AM05 gives trigonal Zn2Ni3Zr (P-3m1, no. 164) (remark: doubtful: it includes the strain energy of another functional's geometry) a formation enthalpy of -0.4 eV per atom. LDA predicts that hexagonal Al3PtTiTa (P63mc, no. 186) (remark: doubtful: it includes the strain energy of another functional's geometry) has a formation enthalpy of -0.6 eV per atom. r²SCAN+D3(BJ)-ATM gives the (001) surface of ScHfAg (Pnma) (12.1 Å film) a near-Fermi-level density of states (DOS, window half-width ≈ 0.2 eV) of 1.482 states/eV per atom. r²SCAN predicts that neutral antisite Y on the Cu sublattice in rhombohedral ZnCuNiY (R3m, no. 160) (32-atom cell) has a near-Fermi-level density of states (DOS, window half-width ≈ 0.4 eV) of 0.600 states/eV per atom. r²SCAN predicts that trigonal Bi2O3 (P31c, no. 159) (remark: doubtful) has a hole effective mass (harmonic mean over directions) of 1.201 m0. r²SCAN+D3(BJ) predicts that tetragonal TiHf2O6 (P42/mnm, no. 136) (remark: doubtful) has an electron band mass of 1.82 m0. r²SCAN gives a neutral Sr monovacancy in tetragonal Ag4Sr2SbAs3 (P-4m2, no. 115) (30-atom cell) a near-Fermi-level density of states (DOS, window half-width ≈ 0.4 eV) of 0.318 states/eV per atom. r²SCAN gives an Ag-for-Ir substitution in trigonal Bi2IrMg6 (P31m, no. 157) (1 in 6) (remark: doubtful) an energy of substitution of 0.7 eV. HSEsol predicts that the monoclinic NiHf2Si2 (010) surface (C2/m, no. 12) (7.7 Å film) has a theoretical band gap of 0.0 eV. PBEsol+DMFT predicts that a Si-for-Al substitution in AlCu2Mn Heusler alloy (25% Si) has a highest long-lived on-site d-electron moment in the paramagnetic (PM) phase of 3.341 Bohr magnetons and a largest instantaneous d-shell magnetic moment of 3.514 Bohr magnetons. r²SCAN gives a neutral P monovacancy in tetragonal Ba4PBiO (I4mm, no. 107) (35-atom cell) (remark: doubtful) a total magnetic moment per cell of 0.250 Bohr magnetons and a maximum spin magnetic moment on a single atom of 0.032 Bohr magnetons. PBEsol gives a (110) film of MgTaPt2 (about 12 Å thick, with Zn for the outermost Mg) a vacuum work function of 4.8 eV. r²SCAN predicts that CdAlInO4 (Imma) has a Debye temperature from elastic wave velocities of 458.4 K. PBEsol gives a neutral Cd monovacancy (site 3 of 3) in orthorhombic Cd5Rh2 (Pbam, no. 55) (28-atom cell, Rh-rich) a formation energy E_f of 1.0 eV. r²SCAN predicts that the tetragonal Cu2Au (001) surface (I41/amd, no. 141) (23.0 Å film) has a mean nearest-neighbour (NN) spacing of 2.608 angstrom, a film thickness t from the outermost nuclear positions of 20.93 angstrom and a minimum interatomic distance of 2.541 angstrom. optB88-vdW gives the tetragonal Al5Ir4Nb (110) surface (P4/mmm, no. 123) (6.3 Å film) a near-Fermi-level density of states (DOS, window half-width ≈ 0.2 eV) of 0.635 states/eV per atom.